First-principles data

the first transition state in the aqueous cleavage of the Si-Ge bond of SiH(GeH3)(OH)-GeH3 (a cluster model of SiGe) by water (helped by H3PO4), 3 further explicit waters, etchant at 1 mol/L, direct path with no adduct; at this point: Si-O forms, Si-Ge breaks and H transfer
functional: ωB97M-V/SMD//B3LYP-D4
Wiberg index of the scissile Si–Ge bond to the leaving group: 0.33
IAO-derived charge of the silicon center: 1.11 e
IAO atomic charge on the departing Ge atom: -0.29 e
forming-bond Si–O Wiberg index: 0.63